DFT results

According to GGA-PBEsol, LiSnBr3 (P2_1/m, no. 11) has an energy of formation of -1.19 eV per atom.

According to HSE06+D3, Ga2TeS (P-3m1, no. 164) (sheared by +6.75% between the [1-100] and [0001] axes) has a calculated smallest direct gap of 1.490 eV, an energy relative to the unstrained cell of 1.614 meV/atom and a shear stress of 0.059 GPa.